With HSE06, we obtain for ZnFeAlO4 (space group Imma) a sizes of the largest moments within atomic spheres (Fe) of 4.04 μB and a sizes of the largest moments within atomic spheres (O) of 0.19 μB.

Calculations on K₂PbMnI₆ (space group R3̄, No. 148) with HSE06 yield a sizes of the largest moments within atomic spheres (Mn) of 4.62 μB.

Calculations on Zn2Mn2Nb2O9 (space group P-3c1) with HSE06 yield a sizes of the largest moments within atomic spheres (Mn) of 4.20 μB.

With HSE06, we obtain for NbSe₂ (space group P6₃/mmc, No. 194) a sizes of the largest moments within atomic spheres (Nb) of 0.58 μB.

Calculations on Sr2MnAlO6 (space group Fm-3m) with HSE06 yield a sizes of the largest moments within atomic spheres (Mn) of 2.50 μB and a sizes of the largest moments within atomic spheres (O) of 0.19 μB.

With HSE06, we obtain for Ge2VO6 (space group C2/c) a sizes of the largest moments within atomic spheres (V) of 0.78 μB.

Calculations on NiB₂S₄O₁₆ (space group C2/c, No. 15) with HSE06 yield a sizes of the largest moments within atomic spheres (Ni) of 1.77 μB.

Calculations on SrCoTeO5 (space group C2/c) with HSE06 yield a sizes of the largest moments within atomic spheres (Co) of 2.50 μB.

With HSE06, we obtain for BeFe₂Br₈ (space group P1, No. 1) a sizes of the largest moments within atomic spheres (Fe) of 3.88 μB and a sizes of the largest moments within atomic spheres (Br) of 0.18 μB.

Calculations on LiV₂F₁₀·2H₂O (space group P1, No. 1) with HSE06 yield a sizes of the largest moments within atomic spheres (V) of 0.76 μB.

With HSE06, we obtain for CuOF₂ (space group C2/m, No. 12) a sizes of the largest moments within atomic spheres (Cu) of 0.82 μB and a sizes of the largest moments within atomic spheres (O) of 0.56 μB.

Calculations on Na₂IrBr₆ (space group P3̄1m, No. 162) with HSE06 yield a sizes of the largest moments within atomic spheres (Ir) of 0.63 μB.

With HSE06, we obtain for YScCr₂O₆ (space group R3, No. 146) a sizes of the largest moments within atomic spheres (Cr) of 2.44 μB.

Calculations on Ca₃NiCl₈ (space group R3̄m, No. 166) with HSE06 yield a sizes of the largest moments within atomic spheres (Ni) of 1.72 μB.

With HSE06, we obtain for Fr₂(HF₂)F₂ (space group P4/mmm, No. 123) a sizes of the largest moments within atomic spheres (F) of 0.48 μB.

With HSE06, we obtain for CoPdO₃ (space group R3̄, No. 148) a sizes of the largest moments within atomic spheres (Co) of 2.57 μB.

With HSE06, we obtain for Ba₃Fe₂MoO₉ (space group P3̄m1, No. 164) a sizes of the largest moments within atomic spheres (Fe) of 3.91 μB.

With HSE06, we obtain for K₂NiRhF₆ (space group I4/mmm, No. 139) a sizes of the largest moments within atomic spheres (Ni) of 1.73 μB and a sizes of the largest moments within atomic spheres (Rh) of 0.67 μB.

Calculations on KGeWO5 (space group C2/c) with HSE06 yield a sizes of the largest moments within atomic spheres (W) of 0.42 μB.

Calculations on PbMn5Br12 (space group C2/m) with HSE06 yield a sizes of the largest moments within atomic spheres (Mn) of 4.59 μB.

With HSE06, we obtain for CuMnCr₂O₆ (space group R3, No. 146) a sizes of the largest moments within atomic spheres (Mn) of 2.74 μB, a sizes of the largest moments within atomic spheres (Cr) of 2.44 μB, a sizes of the largest moments within atomic spheres (Cu) of 0.74 μB and a sizes of the largest moments within atomic spheres (O) of 0.12 μB.

With HSE06, we obtain for Sr₃NiTc₂O₉ (space group P3̄m1, No. 164) a sizes of the largest moments within atomic spheres (Ni) of 1.73 μB, a sizes of the largest moments within atomic spheres (Tc) of 0.99 μB and a sizes of the largest moments within atomic spheres (O) of 0.13 μB.

With HSE06, we obtain for Sr₆MnIn(BO₃)₆ (space group P1̄, No. 2) a sizes of the largest moments within atomic spheres (Mn) of 3.37 μB.

With HSE06, we obtain for AgCu₂F₈ (space group I222, No. 23) a sizes of the largest moments within atomic spheres (Ag) of 0.66 μB.